compound	symmetry	theory	static permittivity
MgHfF6	R-3	DFT (r2SCAN)	5.3
CaSbS2I	C2/m	r2SCAN+rVV10	27.7